| crystal | case | method | remark | activation energy for reaction out of the adsorbed state from the Arrhenius equation at 250 °C [eV] | base-10 logarithm of the unimolecular rate constant from the adsorbed state in s⁻¹ at 250 °C | log10 of the rate constant of the reverse reaction in s⁻¹ at 250 °C | Arrhenius activation energy for desorption of the gaseous product at 250 °C [eV] | decadic logarithm of the rate constant for release of the gaseous product from the surface in s⁻¹ at 250 °C | log10 of the reactive sticking coefficient at 250 °C |
|---|---|---|---|---|---|---|---|---|---|
| amorphous SiO₂ film surface with an areal OH density of 4.1/nm² | reaction O-H* + Hf(NMe2)4 → O-Hf(NMe2)3* + HNMe2 (Hf(NMe2)4 = tetrakis(dimethylamido)hafnium) at a full inhibitor layer of bis(dimethylamino)dimethylsilane (bound by SiMe2(NMe2)2 + H* → SiC4H12N* + C2H7N; 2.1 per nm²), supercell area 1.45 nm², p_gas = 10 Pa | transition-state theory on ωB97M-V//r2SCAN+rVV10 | not checked against measurements; one patch of a glass that a learned potential made; the slab has a lower form; with estimated vibrations | 0.44 | 7.1 | 1.3 | 0.53 | 10.3 | -5.0 |